DFT results

At the r2SCAN level, an arsenic atom occupying an aluminum lattice site in B2 CoAl (12.5% As substitution) shows a lattice constant a of 2.837 Å, a mean distance from the doped site to its 8 nearest neighbours of 2.422 Å and a change in volume per atom of 1.655 %. According to r2SCAN, a gold atom occupying a zinc lattice site in CaZnIn5 (P4/mmm) (sublattice concentration 1/4) has a lattice constant a of 4.826 Å, a lattice constant c of 7.468 Å, a mean distance from the doped site to its 8 nearest neighbours of 2.884 Å and a change in volume per atom of -0.176 %. According to r2SCAN, a gold atom occupying a nickel lattice site in Ni2Zr2Ge3 (P21/m) (sublattice concentration 1/8) has a lattice constant a of 3.967 Å, a lattice constant b of 6.620 Å, a lattice constant c of 8.795 Å, a mean distance from the doped site to its 10 nearest neighbours of 2.741 Å and a change in volume per atom of 2.153 %. At the r2SCAN level, Zr substituting for V (next to 8 Ni and 4 V) in V3Ni5 (Pbam) (1 in 12) shows a lattice constant a of 5.155 Å, a lattice constant b of 10.29 Å, a lattice constant c of 3.482 Å, a mean distance from the doped site to its 12 nearest neighbours of 2.647 Å and a change in volume per atom of 2.513 %. At the r2SCAN level, Pd2CuAl3 (P-3m1) shows a lattice constant a of 4.270 Å, a lattice constant c of 5.242 Å, a density of 7.168 g/cm³, a mean distance to the nearest neighbour of 2.596 Å and a shortest distance between two atoms of 2.588 Å. At the r2SCAN level, Sn3GeSi (Cm) shows a lattice constant a of 7.557 Å, a lattice constant b of 4.363 Å and a lattice constant c of 18.00 Å. At the r2SCAN level, an antimony atom occupying a germanium lattice site (8-fold site) in Ca2ScPd4Ge3 (P-4m2) (6.67% Sb substitution) (remark: doubtful: the k-mesh, or the interpolation on it, may be too coarse) shows a lattice constant a of 4.220 Å and a lattice constant c of 10.93 Å. At the r2SCAN level, Sc5Se8 (C2/m) shows a lattice constant a of 12.66 Å, a lattice constant b of 7.723 Å and a lattice constant c of 9.092 Å.